First-principles data

Task: estimate the r²SCAN result for a Zn atom (bonded to 3 O and 1 H; to 5 O without the defect; 1.68 Å from the defect) at an O vacancy holding two H (charge 0; as two H on metals; the missing O was bonded to 2 Ga and 1 Zn; nearest metals Ga at 1.8 Å, Zn at 2.0 Å, Ga at 2.8 Å, Zn at 3.2 Å and Zn at 3.3 Å) in amorphous Ga-Zn oxide (Ga:Zn = 1:5) (remark: such values missed their lab check; a learned potential made the glass; includes a lasting rearrangement of the glass; the sign means little, as η is near 1).
Answer: nuclear quadrupole coupling constant C_Q of ⁶⁷Zn -13.7 MHz and asymmetry parameter of the nuclear quadrupole interaction 0.99

Q: What does HSE06 on r2SCAN geometries give for a Zn atom (bonded to 4 O; 3.19 Å from the defect) at an O vacancy (charge +2; the missing O was bonded to 3 In and 1 Zn; nearest metals In at 2.3 Å, In at 2.4 Å, In at 2.7 Å, Zn at 2.8 Å and Zn at 3.2 Å) in a-In-Zn-O (cation ratio In:Zn = 1:5) (remark: such values missed their lab check; a learned potential made the glass)?
A: The nuclear quadrupole coupling constant C_Q of ⁶⁷Zn is 24.5 MHz.

Q: What does LAK on r2SCAN geometries give for a Zn atom (bonded to 4 O at 1.87 to 2.14 Å) in amorphous Ga-Zn oxide (Ga:Zn = 1:2) (defect-free, quenched sample 7) (remark: such values missed their lab check; a learned potential made the glass; the sign means little, as η is near 1)?
A: The nuclear quadrupole coupling constant C_Q of ⁶⁷Zn is -24.1 MHz.

Q: What does LAK on r2SCAN geometries give for a Zn atom (bonded to 4 O at 1.94 to 2.14 Å) (the higher in coupling of 2 such) in a-Ga-Zn-O (cation ratio Ga:Zn = 1:1) (defect-free, quenched sample 4) (remark: such values missed their lab check; a learned potential made the glass)?
A: The nuclear quadrupole coupling constant C_Q of ⁶⁷Zn is 18.6 MHz.